First-principles data

With DFT (PBEsol), we obtain for a Va_Si[0] center (8-fold site) in hexagonal Zr5Si4 (P63/mcm) (36-atom host supercell) a density of states N(E) averaged over approximately EF ± 0.4 eV of 0.552 states/eV per atom.

Calculations on a Va_Ni[0] center (site 1 of 2) in hexagonal Y2Ni2Te (P-6m2) (35-atom host supercell) with r2SCAN meta-GGA yield a density of states N(E) averaged over approximately EF ± 0.4 eV of 0.771 states/eV per atom.

Calculations on Ga substituting for Si in Co2CuSi2 (P4/mbm) (1 in 12) with HSE06 hybrid DFT yield a density of states N(E) averaged over approximately EF ± 0.4 eV of 0.227 states/eV per atom.

Calculations on Cr substituting for V in TiV2Si6 (C222) (1 in 8) with MS-B86bl yield a density of states N(E) averaged over approximately EF ± 0.4 eV of 0.370 states/eV per atom.

With DFT (PBEsol), we obtain for monoclinic HfCo4Zn8 (C2/m) a density of states N(E) averaged over approximately EF ± 0.4 eV of 0.726 states/eV per atom, a spin polarization near EF of -29.91 % and a highest spin moment of any atom of 0.978 Bohr magnetons.

With optB88-vdW, we obtain for an Al_In center in rhombohedral Au5In (R32) (1/4 substitution) (remark: doubtful) a density of states N(E) averaged over approximately EF ± 0.4 eV of 0.329 states/eV per atom.

Calculations on MgTi3C (Pm-3m) with BLYP yield a density of states N(E) averaged over approximately EF ± 0.4 eV of 0.703 states/eV per atom.

With DFT (PBEsol), we obtain for Co3Se4 (C2/m) a density of states N(E) averaged over approximately EF ± 0.4 eV of 0.775 states/eV per atom, a spin polarization near EF of -4.03 %, a GH of 52.17 GPa, a VRH-averaged elastic modulus E of 136.1 GPa, a highest spin moment of any atom of 0.203 Bohr magnetons and a Poisson's ratio (Voigt–Reuss–Hill average) of 0.304.

Calculations on a H_i[0] center in monoclinic PtSeTe (C2/m) (36-atom host supercell) with HISS yield a density of states N(E) averaged over approximately EF ± 0.4 eV of 0.202 states/eV per atom.

Calculations on a B_N center (4-fold site) in tetragonal Nb4N5 (I4/m) (1/20 substitution) with HSE06 hybrid DFT yield a density of states N(E) averaged over approximately EF ± 0.4 eV of 0.148 states/eV per atom.

With DFT (PBEsol), we obtain for a Sc_Co center in C15 TiCo2 (Fd-3m) (1/16 substitution) a density of states N(E) averaged over approximately EF ± 0.4 eV of 1.401 states/eV per atom.

Calculations on a Va_W[0] center (next to 2 Mo and 6 Ta) in orthorhombic Ta5W6Mo (Immm) (24-atom host supercell) with HSE03 yield a density of states N(E) averaged over approximately EF ± 0.4 eV of 0.670 states/eV per atom.